{"compound": "bare Ru(0001) versus α-cristobalite SiO2(101) with 4.9 single silanols per nm²", "system": "initial uptake of (1-ethyl-1,4-cyclohexadiene)(ethylbenzene)ruthenium with no inhibitor, precursor at 10 Pa", "method": "transition-state theory on rev-vdW-DF2//r2SCAN+rVV10 (no better than guessing on published processes)", "remark": "this method missed its lab check on sticking probabilities; first steps on ideal surfaces, not a film's selectivity; the limits are for a further step that takes 1 s or no time; this approach missed its lab check on selectivity; uptake on Ru(0001) may be too high; uptake on hydroxylated cristobalite is rough", "lower limit of log10 of the uptake rate on Ru(0001) over that on hydroxylated cristobalite (150 °C)": 9.3, "lower limit of log10 of the uptake rate on Ru(0001) over that on hydroxylated cristobalite (250 °C)": 8.7, "lower limit of log10 of the uptake rate on Ru(0001) over that on hydroxylated cristobalite (350 °C)": 8.3, "upper limit of log10 of the uptake rate on Ru(0001) over that on hydroxylated cristobalite (150 °C)": 16.8, "upper limit of log10 of the uptake rate on Ru(0001) over that on hydroxylated cristobalite (250 °C)": 16.5, "upper limit of log10 of the uptake rate on Ru(0001) over that on hydroxylated cristobalite (350 °C)": 14.8}